DFT results

AlIn3N3As (space group Pmmm) / DFT-PBE / D_calc 6.676 g/cc / mean nearest-neighbour distance 2.238 Å / unit-cell parameter a 3.267 Å / unit cell dimension b 5.014 Å / unit-cell parameter c 7.416 Å / mean bond length between the N site and its 6 nearest neighbours 2.404 Å
Si2CGe (space group R3m) / DFT-PBEsol / unit-cell parameter a 3.506 Å / unit-cell parameter c 17.67 Å / D_calc 3.728 g/cc / mean nearest-neighbour distance 2.040 Å